crystal  space group  case  functional  remark  density of states within about 0.4 eV of the Fermi level [states/eV per atom]
Si₃CGe₂  P3m1, no. 156  P-for-Ge substitution (P(Ge)) (site 2 of 2), 12.5% P  DFT-PBEsol  -  0.185
LiNiGa₂  Fm3̄m, no. 225  Ru-for-Ni substitution (Ru(Ni)), 1 in 8  DFT-PBEsol  -  0.312
SrAu₅  P6/mmm, no. 191  neutral Au monovacancy (V(Au)) (6-fold site), 36-atom cell  PBE+D3(BJ)  -  0.343
Pb₂Ti₂P₃F₃  P2/m, no. 10  -  DFT (LDA)  -  0.473
La₃In  Fm3̄m, no. 225  -  PBE+D3(BJ)+SOC  -  1.727
ordered Zr₂In₀.₅Al₀.₅N  P6̄m2, no. 187  neutral In monovacancy (V(In)), under -2% of biaxial strain in the (0001) plane, 32-atom cell  DFT-PBEsol  -  0.472
ZrNbO4  P-4m2  Y substituting for Zr, 1 in 4  DFT-PBE  doubtful  0.399
PbGeSi6C6Sn2  Pm  -  DFT-PBE  -  0.177
ordered TiW₀.₅Mo₀.₅Si₂  Pmm2, no. 25  Zr-for-Ti substitution (Zr(Ti)) (next to 4 Mo, 6 Si and 2 Ti), 1 in 8  DFT-r2SCAN  -  0.404
ZrTi₂PdSi₄  Pm, no. 6  Co-for-Pd substitution (Co(Pd)), 1 in 4  DFT-r2SCAN  -  0.556
LaAl₂Ge₂  P3̄m1, no. 164  neutral Ge self-interstitial (Geᵢ), under -1.5% of biaxial strain in the (0001) plane, 45-atom cell  PBE+D3  -  0.356
calcium disilicide  C2/m, no. 12  Sr-for-Ca substitution (Sr(Ca)), 1 in 12  DFT-PBEsol  -  0.290